Calculated properties

Within PBE+D3, an Ag substitutional on Sn (Ag_{Sn}) (site 2 of 2) in Cu2Cd3Sn3O8 (space group #5) (on 1 of 6 sublattice sites) (remark: doubtful: it includes the strain energy of another functional's geometry) is found to have a substitutional energy of 1.25 eV. A Cl substitutional on Se (Cl_{Se}) in SnSSe (space group #156) (-1.2% biaxial strain in the (0001) plane, 1/9 doping) was studied in r²SCAN (remark: doubtful: it includes the strain energy of another functional's geometry), where its substitutional energy equals -0.74 eV.